{"compound": "I-42d MgGeAs2(001) on F-43m InP(100)", "method": "r²SCAN+rVV10 with dielectric-dependent hybrid r²SCAN band edges", "remark": "not checked against measurements", "valence-band edge of MgGeAs2 above that of InP [eV]": 0.17, "conduction-band edge of MgGeAs2 above that of InP [eV]": 0.31}
{"compound": "Ba5Ta4O15", "space_group": "P-3m1", "system": "interstitial Ba, in the growth that favours it most", "method": "r²SCAN with HSE06 band edges", "ΔEf(q = +2) with the Fermi energy at the VBM [eV]": -2.64, "ΔEf(q = +1) with the Fermi energy at the VBM [eV]": 1.84, "ΔEf(q = 0) with the Fermi energy at the VBM [eV]": 6.36}
{"compound": "hexagonal Mg9Si5", "space_group": "P6_3/m, hexagonal", "system": "hole carriers", "method": "HSE06+SOC", "highest power factor normalised by the relaxation time at 900 K [×10¹⁰ W/(m K² s)]": 80}
{"compound": "tetragonal FeMnNb6", "space_group": "I4/mmm, tetragonal", "method": "r²SCAN+SOC", "orbital magnetic moment of manganese with spins along c [Bohr magnetons]": 0.008, "orbital magnetic moment of manganese with spins along the a axis [Bohr magnetons]": 0.006}
{"compound": "orthorhombic Mn2CaSrO6", "space_group": "Cmmm, orthorhombic", "method": "r²SCAN+SOC", "magnetic anisotropy constant K [MJ/m³]": 0.0010, "E_MAE [meV per magnetic atom]": 0.0003}
{"compound": "hexagonal AuMn4SiC2", "space_group": "P-6m2, hexagonal", "method": "DFT-r2SCAN", "main component Vzz of the EFG tensor at Au [×10²¹ V/m²]": -12.9, "EFG asymmetry parameter η at the Au site": 0.00, "magnitude of the Au quadrupole coupling constant [MHz]": 171, "Au NQR frequency ν_NQR (highest line) [MHz]": 85.3}
{"compound": "quaternary Heusler AlCoFeTa", "method": "r²SCAN+SOC", "orbital magnetic moment of iron with spins along c [Bohr magnetons]": 0.037, "orbital magnetic moment of iron with spins along the a axis [Bohr magnetons]": 0.029}
{"compound": "Bi3Te2S", "space_group": "P-3m1", "system": "electrons", "method": "HSE06+SOC", "highest power factor normalised by the relaxation time at 300 K [×10¹⁰ W/(m K² s)]": 9.3, "highest power factor normalised by the relaxation time at 600 K [×10¹⁰ W/(m K² s)]": 11, "highest power factor normalised by the relaxation time at 900 K [×10¹⁰ W/(m K² s)]": 14}